amorphous In-Ga-O with In:Ga = 1:2, O atom (neighbours Ga at 1.82 Å (which has 4 O), Ga at 1.87 Å (4 O), In at 2.15 Å (5 O); 2.58 Å from the defect) at an O vacancy holding one H (charge +1; as H on metal; the missing O was bonded to 2 In and 2 Ga; nearest metals Ga at 1.9 Å, In at 2.1 Å, In at 2.3 Å, Ga at 2.5 Å and Ga at 3.7 Å); HSE06 on r2SCAN geometries (remark: such values missed their lab check; a learned potential made the glass; the structure isn't a minimum in HSE06); ¹⁷O quadrupole coupling C_Q (eQV_zz/h) 5.89 MHz; η (EFG) 0.33
amorphous 3:2:1 indium-gallium-zinc oxide, O atom (bonded to 2 In and 2 Ga; 3.05 Å from the defect) at an O vacancy (charge 0; the missing O was bonded to 1 In, 2 Ga and 1 Zn; nearest metals In at 1.6 Å, Ga at 1.6 Å, Ga at 2.7 Å, Zn at 3.1 Å and Ga at 3.2 Å); HSE06 on r2SCAN geometries (remark: such values missed their lab check; a learned potential made the glass; the structure isn't a minimum in HSE06); ¹⁷O quadrupole coupling C_Q (eQV_zz/h) 3.04 MHz
amorphous In-Zn-O with In:Zn = 2:1, O atom (bonded to 3 In and 1 Zn at 2.10 to 2.30 Å), non-defective cell, melt-quench realization 7; DFT-r2SCAN (remark: such values missed their lab check; a learned potential made the glass); ¹⁷O quadrupole coupling C_Q (eQV_zz/h) 1.37 MHz; η (EFG) 0.63
amorphous In-Ga-O with In:Ga = 2:1, O atom (bonded to 2 In and 2 Ga; 2.80 Å from the defect) at an O vacancy holding one H (charge +1; as H on metal; the missing O was bonded to 2 In and 1 Ga; nearest metals Ga at 1.9 Å, In at 2.3 Å, In at 2.6 Å, In at 3.2 Å and In at 3.4 Å); HSE06 on r2SCAN geometries (remark: such values missed their lab check; a learned potential made the glass); ¹⁷O quadrupole coupling C_Q (eQV_zz/h) -4.07 MHz
amorphous 1:4:1 indium-gallium-zinc oxide, O atom (neighbours Ga at 1.97 Å (which has 4 O), Zn at 2.00 Å (5 O), Ga at 2.04 Å (5 O), In at 2.16 Å (6 O); H at 2.25 Å; 2.25 Å from the defect) at interstitial H (charge -1; as H on metal; nearest metals Ga at 1.6 Å, Ga at 1.8 Å, Zn at 2.8 Å, Ga at 3.1 Å and In at 3.2 Å); DFT-r2SCAN (remark: such values missed their lab check; a learned potential made the glass; usually not the lowest form at this charge); ¹⁷O quadrupole coupling C_Q (eQV_zz/h) 3.13 MHz; η (EFG) 0.35
amorphous 2:1:3 indium-gallium-zinc oxide, O atom (bonded to 1 In and 2 Ga; 2.97 Å from the defect) at interstitial H (charge +1; as a hydroxyl; nearest metals Zn at 2.4 Å, Zn at 2.5 Å, In at 2.5 Å, Ga at 2.7 Å and In at 2.7 Å); DFT-r2SCAN (remark: such values missed their lab check; a learned potential made the glass; includes a lasting rearrangement of the glass); ¹⁷O quadrupole coupling C_Q (eQV_zz/h) 4.90 MHz; η (EFG) 0.06
amorphous 1:3:6 indium-gallium-zinc oxide, O atom (bonded to 1 In, 1 Ga and 1 Zn at 1.82 to 2.06 Å) (the 2nd highest in coupling of 3 such), non-defective cell, melt-quench realization 7; HSE06 on r2SCAN geometries (remark: such values missed their lab check; a learned potential made the glass); ¹⁷O quadrupole coupling C_Q (eQV_zz/h) 5.66 MHz
amorphous 2:3:1 indium-gallium-zinc oxide, O atom (bonded to 3 Ga at 1.86 to 1.89 Å), non-defective cell, melt-quench realization 3; HSE06 on r2SCAN geometries (remark: such values missed their lab check; a learned potential made the glass); ¹⁷O quadrupole coupling C_Q (eQV_zz/h) 5.33 MHz
amorphous In-Ga oxide (In:Ga = 1:5), O atom (bonded to 3 Ga; 3.61 Å from the defect) at interstitial H (charge -1; as H on metal; nearest metals Ga at 1.7 Å, Ga at 1.8 Å, Ga at 2.7 Å, Ga at 3.2 Å and Ga at 3.2 Å); LAK on r2SCAN geometries (remark: such values missed their lab check; a learned potential made the glass; usually not the lowest form at this charge); ¹⁷O quadrupole coupling C_Q (eQV_zz/h) 4.78 MHz
amorphous In-Zn-O with In:Zn = 1:3, O atom (bonded to 1 In and 2 Zn; 2.71 Å from the defect) at an O vacancy (charge +2; the missing O was bonded to 2 In and 2 Zn; nearest metals In at 2.4 Å, In at 2.5 Å, Zn at 2.5 Å, Zn at 2.9 Å and Zn at 2.9 Å); DFT-r2SCAN (remark: such values missed their lab check; a learned potential made the glass); ¹⁷O quadrupole coupling C_Q (eQV_zz/h) 5.08 MHz; η (EFG) 0.37
InGaZnO4 (amorphous), O atom (bonded to 1 In, 2 Ga and 1 Zn; 2.49 Å from the defect) at an O vacancy with one H 4.1 Å away (charge -1; as H on metal; the missing O was bonded to 2 Ga and 1 Zn; the metals nearest to the vacant site are In at 2.0 Å, In at 2.1 Å, In at 2.4 Å, Ga at 2.8 Å and Ga at 3.5 Å); DFT-r2SCAN (remark: such values missed their lab check; a learned potential made the glass; it may ionize in a larger cell; metals trap two of the electrons, and in HSE06 such forms are almost never as stable as charge +1); ¹⁷O quadrupole coupling C_Q (eQV_zz/h) 1.62 MHz; η (EFG) 0.64
amorphous In-Ga oxide (In:Ga = 1:1), O atom (bonded to 3 In; 2.74 Å from the defect) at an O vacancy (charge +2; the missing O was bonded to 2 In and 2 Ga; nearest metals Ga at 2.0 Å, Ga at 2.1 Å, In at 2.4 Å, In at 2.5 Å and Ga at 3.2 Å); DFT-r2SCAN (remark: such values missed their lab check; a learned potential made the glass); ¹⁷O quadrupole coupling C_Q (eQV_zz/h) 4.35 MHz; η (EFG) 0.63